DFT results

Task: estimate the r2SCAN result for BaFeCd2H8 (P-3m1).
Answer: EFG Vzz (Cd) -3.29 ×10²¹ V/m² and cadmium electric field gradient (EFG) asymmetry parameter 0.00

Q: What does r2SCAN give for Hf2ZrBi (P4/mmm)?
A: The real part of the dielectric function at 633 nm is 10 and the imaginary part of the relative permittivity at 633 nm is 19.

Task: estimate the r2SCAN result for RuBiAs (P2_1/c).
Answer: spectral reflectance R(λ) at 450 nm 49 %, spectral reflectance R(λ) at 550 nm 48 %, spectral reflectance R(λ) at 633 nm 49 % and spectral reflectance R(λ) at 650 nm 49 %

Q: What does HSE06 give for ordered Au3In0.5Ga0.5 (P4/mmm)?
A: The calculated E_gap is 0.00 eV.

Task: estimate the r²SCAN shifted to the HSE06 gap result for RbSrScF6 (Imma).
Answer: long-wavelength limit of the optical refractive index n∞ 1.43, ε_inf 2.05, 589 nm refractive index 1.44, birefringence in the long-wavelength limit 0.032, birefringence at 589 nm 0.034 and Abbe number Vd 89

Task: estimate the r2SCAN result for La2Cu2Ag (P4/mbm).
Answer: volume per atom 23.3 Å^3/atom

Task: estimate the r2SCAN result for MgPd14Bi (P4/mmm).
Answer: ρλ product along the least favorable axis 13.2 ×10⁻¹⁶ Ω m²

Q: What does r²SCAN+U give for Lu2MnTiO6 (P2_1/c)?
A: The hole mass along the a-axis is 3.3 m_0 and the b-axis hole effective mass is 45 m_0.